Calculated properties

Q: What does r2SCAN+rVV10 give for the etch step (*O)3SiH + HF(g) + H2O(g) → (*O)2SiHF + *OH + H2O(g) (HF breaking the Si-O back bond, with H2O as the proton's relay) on SiO2(101) surface in the α-cristobalite phase with a silanol number of 4.9 OH/nm² (single silanols) (1.63 nm² slab model)?
A: The Si-F distance at the transition state (a bond that the reaction forms) is 1.74 Å, the O-H distance at the transition state (a bond that the reaction forms, shorter of two) is 0.98 Å, the O-H distance at the transition state (a bond that the reaction forms, longer of two) is 1.25 Å, the scissile F–H bond length in the transition structure is 1.79 Å, the scissile O–H bond length in the transition structure is 1.18 Å and the scissile Si–O bond length in the transition structure is 1.77 Å.

Q: What does r2SCAN+rVV10 give for the etch step (*Si)(*SiH)SiF2 + HF(g) → (*SiH)SiF3 + *SiH (HF breaking the Si-Si back bond; once the site has reacted with 1 HF) on Si(110), with one H on each top Si atom (1.25 nm² cell)?
A: The Si-F distance at the transition state (a bond that the reaction forms) is 1.94 Å, the Si-H distance at the transition state (a bond that the reaction forms) is 1.99 Å, the scissile F–H bond length in the transition structure is 1.04 Å, the scissile Si–Si bond length in the transition-state geometry is 2.88 Å and the lower bound for the imaginary wavenumber at the transition state is 367 cm^-1.